Simulation summary

An O atom (neighbours Ga at 1.90 Å (which has 3 O), Zn at 1.98 Å (4 O), Zn at 2.08 Å (4 O), Zn at 2.09 Å (4 O); 3.1 Å from the defect) at an O vacancy (charge +1; the missing O was bonded to 2 Ga and 2 Zn; nearest metals Ga at 1.8 Å, Ga at 1.8 Å, Zn at 2.3 Å, Zn at 2.4 Å and Zn at 3.5 Å) in amorphous Ga-Zn-O with Ga:Zn = 1:1 was studied in LAK on r2SCAN geometries (remark: not checked against measurements; a learned potential made the glass; this form is never the stable one in HSE06), where its one-third of the trace of the ¹⁷O hyperfine tensor equals -59.2 MHz, its smallest-magnitude ¹⁷O A-tensor principal component equals -49.3 MHz, its oxygen-17 principal hyperfine parameter A of intermediate magnitude equals -49.5 MHz and its largest-magnitude principal value of the ¹⁷O hyperfine tensor equals -78.7 MHz.

An O atom (neighbours Ga at 1.83 Å (which has 4 O), Zn at 1.89 Å (4 O), Zn at 2.20 Å (4 O), In at 2.30 Å (6 O); 2.82 Å from the defect) at an O vacancy holding two H (charge +1; as two H on metals; the missing O was bonded to 1 Ga and 2 Zn; nearest metals Zn at 1.7 Å, Zn at 2.6 Å, Ga at 3.5 Å, Zn at 3.5 Å and Zn at 3.5 Å) in amorphous InGaZnO4 (a-InGaZnO4) was studied in LAK on r2SCAN geometries (remark: a learned potential made the glass; this form is never the stable one in HSE06), where its one-third of the trace of the ¹⁷O hyperfine tensor equals -25.2 MHz, its smallest-magnitude ¹⁷O A-tensor principal component equals -17.7 MHz, its oxygen-17 principal hyperfine parameter A of intermediate magnitude equals -18.0 MHz and its largest-magnitude principal value of the ¹⁷O hyperfine tensor equals -39.8 MHz.

Within HSE06 on r2SCAN geometries, an O atom (neighbours Ga at 1.81 Å (which has 4 O), Ga at 1.82 Å (4 O); 2.23 Å from the defect) at an O vacancy (charge +1; the missing O was bonded to 3 Ga; nearest metals Ga at 1.8 Å, Ga at 1.9 Å, Ga at 2.9 Å, Zn at 3.7 Å and Ga at 3.7 Å) in amorphous Ga-Zn-O with Ga:Zn = 5:1 (remark: not checked against measurements; a learned potential made the glass; this form is never the stable one in HSE06) is found to have a one-third of the trace of the ¹⁷O hyperfine tensor of -122 MHz, a smallest-magnitude ¹⁷O A-tensor principal component of -112 MHz, an oxygen-17 principal hyperfine parameter A of intermediate magnitude of -115 MHz and a largest-magnitude principal value of the ¹⁷O hyperfine tensor of -139 MHz.

Within LAK on r2SCAN geometries, an O atom (neighbours Ga at 1.85 Å (which has 4 O), Zn at 2.02 Å (4 O), In at 2.23 Å (4 O), In at 2.34 Å (6 O); 2.58 Å from the defect) at an O vacancy (charge +1; the missing O was bonded to 1 In, 1 Ga and 1 Zn; nearest metals In at 2.1 Å, Zn at 2.2 Å, Ga at 2.5 Å, Zn at 3.4 Å and Zn at 3.5 Å) in amorphous mixed oxide of indium, gallium and zinc in the atomic proportions 2:1:2 (remark: not checked against measurements; a learned potential made the glass; it may ionize in a larger cell; this form is never the stable one in HSE06) is found to have a one-third of the trace of the ¹⁷O hyperfine tensor of -52.0 MHz, a smallest-magnitude ¹⁷O A-tensor principal component of -41.7 MHz, an oxygen-17 principal hyperfine parameter A of intermediate magnitude of -42.1 MHz and a largest-magnitude principal value of the ¹⁷O hyperfine tensor of -72.1 MHz.

An O atom (neighbours Ga at 1.86 Å (which has 3 O), Ga at 1.87 Å (4 O), Ga at 1.88 Å (4 O); 3.07 Å from the defect) at an O vacancy (charge +1; the missing O was bonded to 2 Ga and 1 Zn; nearest metals Ga at 1.6 Å, Zn at 1.9 Å, Ga at 2.5 Å, Ga at 3.0 Å and In at 3.5 Å) in amorphous mixed oxide of indium, gallium and zinc in the atomic proportions 1:3:2 was studied in DFT-r2SCAN (remark: not checked against measurements; a learned potential made the glass; it may ionize in a larger cell; this form is never the stable one in HSE06), where its one-third of the trace of the ¹⁷O hyperfine tensor equals -72.4 MHz, its smallest-magnitude ¹⁷O A-tensor principal component equals -64.5 MHz, its oxygen-17 principal hyperfine parameter A of intermediate magnitude equals -64.8 MHz and its largest-magnitude principal value of the ¹⁷O hyperfine tensor equals -87.8 MHz.

Within HSE06 on r2SCAN geometries, an O atom (neighbours Ga at 1.89 Å (which has 5 O), Ga at 2.04 Å (6 O), Ga at 2.08 Å (5 O), In at 2.09 Å (5 O); 2.72 Å from the defect) at an O vacancy (charge +1; the missing O was bonded to 2 In and 2 Ga; nearest metals Ga at 2.1 Å, In at 2.2 Å, In at 2.2 Å, Ga at 2.6 Å and Ga at 3.1 Å) in amorphous In-Ga-O with In:Ga = 1:5 (remark: not checked against measurements; a learned potential made the glass; this form is never the stable one in HSE06) is found to have a one-third of the trace of the ¹⁷O hyperfine tensor of -57.2 MHz, a smallest-magnitude ¹⁷O A-tensor principal component of -46.1 MHz, an oxygen-17 principal hyperfine parameter A of intermediate magnitude of -46.7 MHz and a largest-magnitude principal value of the ¹⁷O hyperfine tensor of -79.0 MHz.

An O atom (neighbours Zn at 2.11 Å (which has 4 O), In at 2.14 Å (5 O), In at 2.15 Å (4 O), In at 2.17 Å (6 O); 2.61 Å from the defect) at an O vacancy (charge +1; the missing O was bonded to 1 In and 3 Zn; nearest metals Zn at 1.8 Å, In at 2.0 Å, Zn at 2.5 Å, Zn at 2.8 Å and Zn at 3.7 Å) in amorphous In-Ga-Zn oxide (In:Ga:Zn = 5:1:6) was studied in HSE06 on r2SCAN geometries (remark: not checked against measurements; a learned potential made the glass; it may ionize in a larger cell; this form is never the stable one in HSE06), where its one-third of the trace of the ¹⁷O hyperfine tensor equals -74.4 MHz, its smallest-magnitude ¹⁷O A-tensor principal component equals -61.9 MHz, its oxygen-17 principal hyperfine parameter A of intermediate magnitude equals -62.1 MHz and its largest-magnitude principal value of the ¹⁷O hyperfine tensor equals -99.3 MHz.

Within DFT-r2SCAN, an O atom (neighbours Ga at 1.86 Å (which has 4 O), Ga at 1.91 Å (3 O), Zn at 1.92 Å (4 O); 3.08 Å from the defect) at an O vacancy holding one H (charge 0; as H on metal; the missing O was bonded to 1 Ga and 3 Zn; nearest metals Ga at 1.8 Å, Zn at 1.9 Å, Zn at 2.4 Å, Zn at 2.7 Å and Ga at 2.9 Å) in amorphous mixed oxide of indium, gallium and zinc in the atomic proportions 1:3:6 (remark: not checked against measurements; a learned potential made the glass; it may ionize in a larger cell; this form is never the stable one in HSE06) is found to have a one-third of the trace of the ¹⁷O hyperfine tensor of -119 MHz, a smallest-magnitude ¹⁷O A-tensor principal component of -105 MHz, an oxygen-17 principal hyperfine parameter A of intermediate magnitude of -106 MHz and a largest-magnitude principal value of the ¹⁷O hyperfine tensor of -145 MHz.

An O atom (neighbours Ga at 1.83 Å (which has 3 O), In at 2.16 Å (5 O), In at 2.29 Å (5 O); 2.95 Å from the defect) at an O vacancy (charge +1; the missing O was bonded to 3 In and 1 Ga; nearest metals Ga at 1.9 Å, In at 2.3 Å, In at 2.5 Å, In at 2.8 Å and In at 3.5 Å) in amorphous mixed oxide of indium, gallium and zinc in the atomic proportions 10:1:1 was studied in HSE06 on r2SCAN geometries (remark: not checked against measurements; a learned potential made the glass; this form is never the stable one in HSE06), where its one-third of the trace of the ¹⁷O hyperfine tensor equals -40.6 MHz, its smallest-magnitude ¹⁷O A-tensor principal component equals -28.2 MHz, its oxygen-17 principal hyperfine parameter A of intermediate magnitude equals -28.6 MHz and its largest-magnitude principal value of the ¹⁷O hyperfine tensor equals -64.9 MHz.

Within DFT-r2SCAN, an O atom (neighbours Zn at 1.95 Å (which has 4 O), Zn at 1.96 Å (4 O), Zn at 1.96 Å (3 O), Zn at 2.08 Å (4 O); 2.51 Å from the defect) at interstitial H (charge 0; as H on metal; nearest metals Zn at 1.7 Å, Zn at 1.7 Å, Zn at 2.4 Å, Zn at 2.7 Å and Zn at 2.8 Å) in amorphous In-Zn oxide (In:Zn = 1:5) (remark: a learned potential made the glass; this form is never the stable one in HSE06) is found to have a one-third of the trace of the ¹⁷O hyperfine tensor of -18.9 MHz, a smallest-magnitude ¹⁷O A-tensor principal component of -6.8 MHz, an oxygen-17 principal hyperfine parameter A of intermediate magnitude of -7.0 MHz and a largest-magnitude principal value of the ¹⁷O hyperfine tensor of -42.9 MHz.

Within HSE06 on r2SCAN geometries, an O atom (neighbours Zn at 2.02 Å (which has 4 O), In at 2.09 Å (6 O), Zn at 2.09 Å (5 O), In at 2.16 Å (5 O); 2.66 Å from the defect) at interstitial H (charge 0; as H on metal; nearest metals Zn at 1.7 Å, In at 2.1 Å, Zn at 3.0 Å, Zn at 3.3 Å and In at 3.4 Å) in amorphous In-Zn-O with In:Zn = 2:1 (remark: a learned potential made the glass; the structure isn't a minimum in HSE06; this form is never the stable one in HSE06) is found to have a one-third of the trace of the ¹⁷O hyperfine tensor of -13.4 MHz, a smallest-magnitude ¹⁷O A-tensor principal component of -0.1 MHz, an oxygen-17 principal hyperfine parameter A of intermediate magnitude of 0.2 MHz and a largest-magnitude principal value of the ¹⁷O hyperfine tensor of -40.4 MHz.

An O atom (neighbours Ga at 1.88 Å (which has 2 O), Zn at 2.04 Å (4 O), Zn at 2.19 Å (5 O), In at 2.29 Å (6 O); 3.13 Å from the defect) at an O vacancy holding one H (charge 0; as H on metal; the missing O was bonded to 1 In, 1 Ga and 1 Zn; nearest metals Zn at 2.0 Å, Ga at 2.2 Å, In at 2.2 Å, Ga at 3.0 Å and Zn at 3.5 Å) in amorphous mixed oxide of indium, gallium and zinc in the atomic proportions 2:1:1 was studied in HSE06 on r2SCAN geometries (remark: not checked against measurements; a learned potential made the glass; the structure isn't a minimum in HSE06; it may ionize in a larger cell; this form is never the stable one in HSE06), where its one-third of the trace of the ¹⁷O hyperfine tensor equals -76.0 MHz, its smallest-magnitude ¹⁷O A-tensor principal component equals -57.0 MHz, its oxygen-17 principal hyperfine parameter A of intermediate magnitude equals -58.0 MHz and its largest-magnitude principal value of the ¹⁷O hyperfine tensor equals -113 MHz.

Within DFT-r2SCAN, an O atom (neighbours Ga at 1.82 Å (which has 3 O), Ga at 1.92 Å (4 O), In at 2.11 Å (6 O); 3.21 Å from the defect) at an O vacancy (charge +1; the missing O was bonded to 3 Ga; nearest metals Ga at 2.0 Å, Ga at 2.1 Å, Ga at 2.4 Å, Ga at 2.8 Å and Ga at 3.3 Å) in amorphous In-Ga-O with In:Ga = 1:2 (remark: not checked against measurements; a learned potential made the glass; this form is never the stable one in HSE06) is found to have a one-third of the trace of the ¹⁷O hyperfine tensor of -28.9 MHz, a smallest-magnitude ¹⁷O A-tensor principal component of -20.3 MHz, an oxygen-17 principal hyperfine parameter A of intermediate magnitude of -20.5 MHz and a largest-magnitude principal value of the ¹⁷O hyperfine tensor of -45.9 MHz.

An O atom (neighbours Ga at 1.81 Å (which has 3 O), Ga at 1.96 Å (5 O), In at 2.19 Å (5 O); 3.11 Å from the defect) at an O vacancy (charge +1; the missing O was bonded to 1 In and 2 Ga; nearest metals Ga at 1.8 Å, Ga at 1.9 Å, In at 2.3 Å, In at 3.5 Å and Ga at 3.6 Å) in amorphous In-Ga oxide (In:Ga = 1:1) was studied in DFT-r2SCAN (remark: not checked against measurements; a learned potential made the glass; this form is never the stable one in HSE06), where its one-third of the trace of the ¹⁷O hyperfine tensor equals -36.9 MHz, its smallest-magnitude ¹⁷O A-tensor principal component equals -26.9 MHz, its oxygen-17 principal hyperfine parameter A of intermediate magnitude equals -27.4 MHz and its largest-magnitude principal value of the ¹⁷O hyperfine tensor equals -56.3 MHz.

An O atom (neighbours Zn at 1.87 Å (which has 3 O), In at 2.15 Å (5 O), In at 2.20 Å (6 O); 2.97 Å from the defect) at an O vacancy holding one H (charge 0; as H on metal; the missing O was bonded to 2 Ga and 1 Zn; nearest metals Zn at 2.1 Å, In at 2.1 Å, In at 2.5 Å, Ga at 3.2 Å and Ga at 3.6 Å) in amorphous mixed oxide of indium, gallium and zinc in the atomic proportions 2:3:1 was studied in LAK on r2SCAN geometries (remark: not checked against measurements; a learned potential made the glass; this form is never the stable one in HSE06), where its one-third of the trace of the ¹⁷O hyperfine tensor equals -94.0 MHz, its smallest-magnitude ¹⁷O A-tensor principal component equals -76.0 MHz, its oxygen-17 principal hyperfine parameter A of intermediate magnitude equals -77.0 MHz and its largest-magnitude principal value of the ¹⁷O hyperfine tensor equals -128 MHz.

Within LAK on r2SCAN geometries, an O atom (neighbours Zn at 1.99 Å (which has 4 O), Zn at 2.06 Å (4 O), In at 2.10 Å (5 O), In at 2.12 Å (4 O); 2.98 Å from the defect) at an O vacancy holding one H (charge 0; as H on metal; the missing O was bonded to 1 In and 3 Zn; nearest metals Zn at 1.7 Å, In at 1.9 Å, Zn at 2.1 Å, Zn at 2.6 Å and Zn at 3.5 Å) in amorphous mixed oxide of indium, gallium and zinc in the atomic proportions 1:1:2 (remark: not checked against measurements; a learned potential made the glass; it may ionize in a larger cell; this form is never the stable one in HSE06) is found to have a one-third of the trace of the ¹⁷O hyperfine tensor of -51.9 MHz, a smallest-magnitude ¹⁷O A-tensor principal component of -43.4 MHz, an oxygen-17 principal hyperfine parameter A of intermediate magnitude of -43.8 MHz and a largest-magnitude principal value of the ¹⁷O hyperfine tensor of -68.4 MHz.